the fluorinated (110) surface of rutile SnO₂ bearing 4.7 terminal and 4.7 bridging F atoms per nm², following uptake of 1.6 HF molecules per nm² (1.29 nm^2 surface supercell) was studied in rev-vdW-DF2//r2SCAN+rVV10 (remark: sensitive to the slab's thickness), where its vacuum potential energy step change from the unmodified surface, relative to the deep-slab potential equals 0.00 eV.
OH-terminated β-Ga₂O₃(010) (5.8 terminal and 5.8 bridging groups per nm²) after exchange of 5.8 OH groups per nm² for chlorine (1.37 nm^2 surface supercell) was studied in r2SCAN+rVV10, where its vacuum potential energy step change from the unmodified surface, relative to the deep-slab potential equals 1.36 eV.
hydroxylated wurtzite ZnO(0001), with 5.6 bridging OH per nm², after replacing 5.5 OH per nm² by Cl (1.08 nm² cell) was studied in r2SCAN+rVV10 (remark: the polar slab has an unscreened field), where its vacuum potential energy step change from the unmodified surface, relative to the deep-slab potential equals 3.11 eV.
Within rev-vdW-DF2//r2SCAN+rVV10, hydroxylated monoclinic HfO₂ (-111) slab, 2.3 terminal OH and 2.3 bridging OH per nm², 0.8 OH per nm² replaced by Br (1.31 nm^2 surface supercell) is found to have a vacuum potential energy step change from the unmodified surface, relative to the deep-slab potential of -0.12 eV.
a restructured surface of fluorine-containing amorphous Al₂O₃ following uptake of 7.2 HF per nm² (1.11 nm^2 surface supercell) was studied in r2SCAN+rVV10 (remark: a rebuilt layer, which a real surface needn't reach; one patch of a glass that a learned potential made), where its vacuum potential energy step change from the unmodified surface, relative to the deep-slab potential equals -0.20 eV.
Within r2SCAN+rVV10, α-quartz SiO₂(0001) with 9.7 OH per nm² before adsorption, all in geminal Si(OH)2 pairs, after taking up 4.2 HCl per nm² (1.44 nm^2 surface supercell) is found to have a vacuum potential energy step change from the unmodified surface, relative to the deep-slab potential of 0.78 eV.
the reconstructed hydroxylated (0001) surface of hexagonal La₂O₃, carrying OH groups, following adsorption of 6.7 HF per nm² (1.20 nm^2 surface supercell) was studied in r2SCAN+rVV10 (remark: a rebuilt layer, which a real surface needn't reach), where its vacuum potential energy step change from the unmodified surface, relative to the deep-slab potential equals 1.04 eV.
Within r2SCAN+rVV10, Si(111), with one H on each top Si atom, after replacing 2.6 H per nm² by Cl (1.15 nm² cell) (remark: this method missed its lab check on level shifts) is found to have a vacuum potential energy step change from the unmodified surface, relative to the deep-slab potential of 0.57 eV.